B6P5N (P-62m) was studied in PET-OMat-S (machine-learned potential) (remark: doubtful: it includes the strain energy of another functional's geometry), where its energy of mixing from BN and BP in the P63/mmc structure equals 155.8 meV/atom.
The (11-20) surface of RbAlSbH (R3m) (13.1 Å film) was studied in DFT (PBEsol), where its electron affinity equals 2.7 eV.
Within DFT (PBEsol), a neutral Nb-on-In antisite in Nb3In (P4/mmm) (32-atom cell, Nb-rich) is found to have a formation energy of 0.3 eV.
The neutral antimony vacancy (site 3 of 3) in GaAl5As3Sb3 (Pm) (24-atom simulation cell) was studied in MGGAC (remark: doubtful), where its net spin moment of the cell equals 0.333 μB and its largest spin moment on one atom equals 0.038 μB.
Within BEEF-vdW, Mg14AlSn (P312) is found to have a density of states within about 0.4 eV of the Fermi level of 0.446 states/eV per atom.
An arsenic substitutional on selenium (next to 4 Zn) in CdZn3Se2Te2 (Pmm2) (1 in every 8 substituted) was studied in optB86b-vdW (remark: doubtful: it includes the strain energy of another functional's geometry), where its substitution energy equals 1.7 eV.
Within DFT (r2SCAN), Ti5VIr6(001) (Immm) (6.1 Å thin film) is found to have a mean distance to the nearest neighbour of 2.596 Å, a distance between the film's outermost nuclei of 4.492 Å and a shortest distance between two atoms of 2.533 Å.
The (010) surface of Zr2TiIr2In3 (Amm2) (12.9 Å film) was studied in r²SCAN+SOC (remark: doubtful: it includes the strain energy of another functional's geometry), where its surface energy equals 1.8 J/m2.
Mg2Ge3O8 (C2/m) was studied in MACE-MPA-0+D3(BJ) (machine-learned potential), where its bulk modulus equals 142 GPa.
The neutral oxygen vacancy (site 2 of 5) in CrPO5 (Cc) (28-atom simulation cell) was studied in DD-r²SCANH (remark: doubtful), where its calculated widest gap near the Fermi level equals 2.180 eV.
Fe4Co4PtNi(010) (Amm2) (7.2 Å thin film) was studied in hybrid DFT (HSE06) (remark: doubtful: it includes the strain energy of another functional's geometry), where its surface energy equals 1.9 J/m2.
Within DFT (PBEsol), Fe2Nb2O7(010) (C2/m) (8.1 Å thin film) is found to have an electron affinity of 4.7 eV.
Within EAM (force field), MgTiAuAg(110) (F-43m) (6.8 Å thin film) is found to have a surface energy of 0.9 J/m2.
W3MoSe5Te3 (P1) was studied in HSE03+SOC, where its calculated widest gap near the Fermi level equals 1.099 eV and its calculated gap between filled and empty levels equals 1.099 eV.
Within hybrid DFT (HSE06), CuAgCdGeSTe3 (P1) is found to have an energy of mixing from Cu2CdGeSTe3 and Ag2CdGeSTe3 in the Cm structure of 1.550 meV/atom.
Within DFT (PBEsol), a neutral nitrogen-on-arsenic antisite (site 1 of 2) in Al4NAs3 (C2) (48-atom simulation cell, with respect to the elemental phases) is found to have a formation energy of -1.5 eV.